Calculated properties

When a Zn atom (bonded to 4 O; 2.90 Å from the defect) at interstitial H (charge +1; as a hydroxyl; nearest metals Zn at 2.5 Å, Zn at 2.5 Å, Ga at 2.7 Å, Zn at 2.9 Å and Zn at 3.3 Å) in amorphous GaZnO_x (Ga/Zn = 1/5) is calculated with LAK on r2SCAN geometries (remark: such values missed their lab check; a learned potential made the glass), the C_Q (e²qQ/h) of ⁶⁷Zn is 25.5 MHz.
We ran r2SCAN ΔSCF on r2SCAN+rVV10 geometries on a surface Ta atom (bonded to 5 N, and to O of the adsorbate; 0.6 Å below the adsorbate-free surface's top heavy atom; one of 3 alike) beside intact adsorbed Si(OEt)4 on bare, distorted (100) surface of cubic TaN (coverage = 0.65/nm2) (remark: its lab check passed, but had no case like this; the thin slab distorts; the surface is metastable, as it has a lower form; the slab is probably too thin, so it may be 0.4 eV off; its calibration, in a metal, may not carry over) and found that its EB(Ta 4f7/2) (EF = 0, calibrated to one experimental line) is 23.97 eV.
We ran binary-encounter-Bethe (BEB) theory on G0W0 levels//ωB97X-D3(BJ) on gaseous Mo(NH2)4 (name: tetraamidomolybdenum) (remark: not checked against measurements) and found that its σ_ion (total, electron impact, 50 eV) is 18.7 Å², its σ_ion (total, electron impact, 70 eV) is 19.5 Å², its σ_ion (total, electron impact, 100 eV) is 18.9 Å², its σ_ion (total, electron impact, 200 eV) is 14.9 Å², its σ_ion (total, electron impact, 500 eV) is 8.77 Å² and its σ_ion (total, electron impact, 1000 eV) is 5.31 Å².
When the reaction Si3H8* → SiH3SiH2SiH2* + H* on Si-terminated IrSi(011) (axes b < a < c) precovered with 2.5 CH2CHCH2 per nm² (lateral cell area: 1.57 nm²) is calculated with r2SCAN+rVV10//rev-vdW-DF2 (remark: the same calculation in rev-vdW-DF2 missed its lab check on clean surfaces' barriers; the saddle has no imaginary mode on a rigid slab; the layer rearranges into a higher form than its reference, and a lower one may exist; the saddle is mainly another motion than the bond's breaking; it binds differently on the clean surface; the clean surface's value is doubtful), the transition-state destabilisation relative to the clean surface, both energies referenced to the gas (positive = less stable) is 0.95 eV.
When an In atom (bonded to 4 O at 2.03 to 2.20 Å) in amorphous In-Ga oxide (In:Ga = 1:1) (defect-free, quenched sample 6) is calculated with HSE06 on r2SCAN geometries (remark: such values missed their lab check, which had only other elements; a learned potential made the glass; the sign means little, as η is near 1), the nuclear quadrupole interaction constant C_Q(¹¹⁵In) is 209 MHz.
When B3 (zinc blende) Al0.67Sc0.33N with 4.17% of the anion sites substituted by As (0 GPa, Al32Sc16N46As2 quasirandom supercell, single configuration) is calculated with HSE06 on r2SCAN+rVV10 geometries (remark: not checked against measurements), the relative energy (wurtzite phase = 0) is 105.0 meV per formula unit.
When one impact of a neutral 50 eV Ar atom on GaN(0001) with θ(Cl) = 3/4 ML, 1 ML being one per top Ga (θin = 0°, aimed 0.1 Å from the topmost atom, here Cl, along a line 0.13 Å from Cl 2.1 Å above the top and 0.40 Å from Ga in the top level, surface at 0 K, at peak projectile force) is calculated with r2SCAN+rVV10 on r2SCAN geometries (remark: not checked against measurements; one trajectory, not a mean), the potential energy with respect to the substrate at rest and the projectile at infinite separation is 26.06 eV.
When a Ga atom (neighbours O at 1.86, 1.92, 1.92, 2.04 and 2.13 Å; nearest metal Ga at 3.01 Å; 4.83 Å from the defect) at an O vacancy with two H 2.3 and 2.4 Å away (charge +1; as H2; the missing O was bonded to 3 Ga; the metals nearest to the vacant site are Ga at 1.7 Å, Ga at 2.6 Å, Ga at 2.8 Å, Ga at 2.9 Å and Ga at 3.4 Å) in amorphous GaZnO_x (Ga/Zn = 5/1) is calculated with LAK on r2SCAN geometries (remark: a learned potential made the glass; this form is never the stable one in HSE06), the Ns↑ − Ns↓ in the atom's PAW sphere is 0.003 electrons, the p spin population ρp inside the atom's PAW sphere is 0.002 electrons and the d component of the site-projected spin magnetisation (PAW sphere) is 0.001 electrons.